## Al-V compound Al3V in I4/mmm, carbon at an interstitial site, Al3Ti-type structure
r2SCAN meta-GGA results
Ω_rel (supercell size: 256 sites): 7.0 Å3
nearest defect atom–V distance: 1.94 Å

## TiSi2 in Cmcm, interstitial N
RPBE results
remark: not checked against measurements
relative formation energy of N (most stable site = 0) under extreme Ti-rich conditions, at which a native defect forms at no energy cost: 0.78 eV
relative formation energy of N (most stable site = 0) under extreme Si-rich conditions, at which a native defect forms at no energy cost: 1.02 eV
formation energy above that of the most favorable N site, for chemical potentials at the middle of their allowed range: 0.23 eV